First-principles data

Q: What does RPBE give for Th impurity at the Σ5 (210)[001] symmetric tilt grain boundary in face-centered cubic Ir (A = 0.83 nm² per solute) (remark: the same calculation in r2SCAN missed its lab check)?
A: The segregation energy from a substitutional site in bulk Ir (negative if bound) (most stable site) is -2.80 eV.